First-principles data

Within r2SCAN+rVV10, Sr3PbSe4 (Cmcm, orthorhombic) is found to have a theoretical min. direct gap of 1.21 eV.